Computed values

Bi3Ga2In [No. 156], biaxially strained by +1.5% in the (10-10) plane; LDA; density of states within about 0.2 eV of the Fermi energy 0.151 states/eV per atom
HfMo2CN2 [No. 156]; TPSS; density of states within about 0.2 eV of the Fermi energy 0.469 states/eV per atom
SbBN2 [R3m]; RPBE; density of states within about 0.2 eV of the Fermi energy 0.231 states/eV per atom; average electron speed at the Fermi level 4.924 10⁵ m/s
CdNb [No. 51], biaxially strained by +1% in the (001) plane; MS2; density of states within about 0.2 eV of the Fermi energy 0.768 states/eV per atom; average electron speed at the Fermi level 3.862 10⁵ m/s
Ni3Pd3GeSi2 [No. 174]; revTPSS; density of states within about 0.2 eV of the Fermi energy 0.240 states/eV per atom
Fe2LaSrO6 [No. 123], spin polarisation off; r²SCAN; density of states within about 0.2 eV of the Fermi energy 1.330 states/eV per atom
FeI2, two-dimensional (2D) nanosheet; GGA-PBEsol; density of states within about 0.2 eV of the Fermi energy 1.141 states/eV per atom; spin polarization near the Fermi level -99.94 %; maximum site-projected spin moment 3.414 μB
orthorhombic NiGe, biaxially strained by -3.6% in the (001) plane; GGA-PBEsol; density of states within about 0.2 eV of the Fermi energy 0.360 states/eV per atom; energy difference ΔE with respect to the unstrained lattice 24.70 meV atom⁻¹; ⟨σ∥⟩ (tension positive) -8.764 GPa